- ZrSi2 in Cmcm, Ar migration by the interstitial mechanism, at rest Ar takes a site of Si and pushes that atom out: PBEsol on rescaled r2SCAN geometries (remark: not checked against measurements; the small cell strains the saddle, raising its energy; reaching this path from the most stable site may cost more) Em in the (010) plane (w/o ZPE) 0.79 eV, activation energy for migration in the (010) plane including r2SCAN zero-point energy 0.78 eV